Computed values

* Sn3Cu10Li2Y6Ge9 (space group P2, no. 3), dopants on mutually distant sites: PET-OMat-S (machine-learned potential) interaction energy of the pair (negative for attraction) -0.062 eV
* Ag10Pd7Cu (space group Cm, no. 8), pair in the middle configuration: EAM (force field) interaction energy of the pair (negative for attraction) -0.018 eV
* Pd2Pt13Al (space group P4/mmm, no. 123), dopants on mutually distant sites: r2SCAN+SOC (remark: doubtful: it includes the strain energy of another functional's geometry) interaction energy of the pair (negative for attraction) 0.076 eV
* Ga10Zn2In3P15 (space group P1, no. 1), dopants on mutually distant sites: GFN1-xTB (tight binding) interaction energy of the pair (negative for attraction) 0.035 eV
* Pd6IrCo5 (space group P3m1, no. 156), pair in the middle configuration: r2SCAN+rVV10 (remark: doubtful: it includes the strain energy of another functional's geometry) interaction energy of the pair (negative for attraction) -0.092 eV
* In2Ag4B2PSe7 (space group P1, no. 1), small pair separation: r2SCAN-L (remark: doubtful: it includes the strain energy of another functional's geometry) interaction energy of the pair (negative for attraction) 0.017 eV
* NiIn7Se8 (space group P3m1, no. 156), small pair separation: optPBE-vdW (remark: doubtful: it includes the strain energy of another functional's geometry) interaction energy of the pair (negative for attraction) 0.359 eV
* Ga2In4B2As7N (space group Cm, no. 8), pair in the middle configuration: DFT-HSE06 (remark: doubtful: it includes the strain energy of another functional's geometry) interaction energy of the pair (negative for attraction) -1.511 eV
* GaZn7Ag3Sr3 (space group P1, no. 1), small pair separation: MACE-MPA-0 (machine-learned potential) interaction energy of the pair (negative for attraction) 0.084 eV
* In3GaZn8La3 (space group P1, no. 1), small pair separation: MACE-MPA-0 (machine-learned potential) interaction energy of the pair (negative for attraction) 0.076 eV
* MnMo5Ru2C4N4 (space group Cm), middle pair: DFT-PBEsol (remark: doubtful: the cells may differ in a second way, such as a distortion that only some of them made, so their differences needn't come from the stated change) interaction energy of the pair (negative for attraction) -0.238 eV
* PdB11Si4 (space group P1), far pair: DFT-HSE06 (remark: doubtful: it includes the strain energy of another functional's geometry) interaction energy of the pair (negative for attraction) -2.271 eV
* Bi6S11I (space group C2/m, no. 12), small pair separation: rVV10 interaction energy of the pair (negative for attraction) -1.319 eV
* Ni4Ti7Sc (space group Cm, no. 8), small pair separation: HISS (remark: doubtful: it includes the strain energy of another functional's geometry) interaction energy of the pair (negative for attraction) -0.229 eV
* Mg19Sn2In3 (space group P1), middle pair: DFT (LDA) (remark: doubtful: it includes the strain energy of another functional's geometry) interaction energy of the pair (negative for attraction) 0.005 eV
* Sb12Se2Te21 (space group P1, no. 1), small pair separation: DFT (LDA) (remark: doubtful: it includes the strain energy of another functional's geometry) interaction energy of the pair (negative for attraction) -0.468 eV